Simulation summary

- wurtzite AlN (P6<sub>3</sub>mc), Re replacing Al, net spin 0 μB at charge +4 and 1 μB at charge +3: r2SCAN (remark: an unsure charge correction; one charge would lose its carrier to a band; such barriers missed their lab check, and real ones can be far lower) classical activation energy for hole capture at charge +3, from the CC diagram 0.36 eV, Marcus hole-capture barrier, q = +3 0.36 eV
- sinoite (Si<sub>2</sub>N<sub>2</sub>O), Ni interstitial defect, in the lowest form on its migration path: r2SCAN (remark: a rival form or path lies close; not checked against measurements) V<sub>rel</sub> (q = 0) -0.7 Å³
- silicon (amorphous, hydrogenated, 10 at.% H, cell formula H<sub>12</sub>Si<sub>108</sub>), reaction Si-H + HBr → Si-Br + H2 of one molecule with one Si-H bond, at the bond with the lowest transition state found: r²SCAN on r²SCAN+rVV10 geometries (remark: barely checked against measurements; a learned potential made the glass; probably about 0.2 eV too low, to judge by coupled cluster on molecules; the molecule may have easier ways to react; a higher saddle may lie on the way) activation energy E<sub>a</sub> from the lowest-energy pre-reaction state at the bond 0.19 eV
- h-BN (P63/mmc), interstitial Cu, with the pure elements as reservoirs: rev-vdW-DF2 with HSE06 band edges (remark: a lower state may be missing; not checked against measurements) formation energy ΔE<sub>f</sub> with the Fermi level at the center of the bandgap 3.23 eV, energetically most favorable charge state, Fermi level halfway between VBM and CBM 1 e
- hydroxylated monoclinic HfO<sub>2</sub>(-111) (2.3 terminal OH nm⁻², 2.3 bridging OH nm⁻²), etch step HF(g) → F (on 1 Hf) + H (on 1 O), with the surface's H-O formed, and O-H parted (HF splitting its H-F bond, starting over Hf and O), 1.31 nm² cell: r²SCAN+rVV10 ZPVE correction to ΔE<sub>rxn</sub> (product relative to separated reactants) 0.13 eV
- one Si atom on free-standing monolayer h-BN, four-atom hole around one B (that B and its three neighbours removed): r²SCAN+rVV10 (remark: not checked against measurements; roughly relaxed, and needn't be a minimum or a saddle) energy relative to the gas-phase atom at the neck of the widest pore -0.01 eV
- gallium zinc oxide (amorphous, 1 Ga per 5 Zn), Zn atom (bonded to 4 O; 3.54 Å from the defect) at an O vacancy holding one H (charge +1; as H on metal; the missing O was bonded to 1 Ga and 3 Zn; nearest metals Ga at 1.7 Å, Zn at 2.0 Å, Zn at 2.3 Å, Zn at 2.4 Å and Zn at 3.4 Å): r2SCAN (remark: not checked against measurements; a learned potential made the glass; without the cell's charged background, about 0.2 eV higher per unit of positive charge; with the core hole its sign may differ) initial-state ΔBE(Zn 1s) vs. the Zn mean in the defect-free film 0.25 eV, change in the atom's initial-state Zn 1s binding energy on introducing the defect 0.08 eV
- the reaction Si3H8* → SiH3SiH2* + SiH3* on Si-terminated NbSi2(10-12) precovered with 5.2 I per nm², 1.53 nm² cell: harmonic transition-state theory on optB88-vdW//rev-vdW-DF2 (remark: the same calculation in rev-vdW-DF2 missed its lab check on clean surfaces' barriers; an adsorbed state may be short-lived; DFT didn't follow the whole path) log10 of the rate constant of the forward reaction in s⁻¹ at 200 °C 0.6, log10 of the rate constant of the forward reaction in s⁻¹ at 300 °C 2.5, log10 of the rate constant of the forward reaction in s⁻¹ at 400 °C 3.8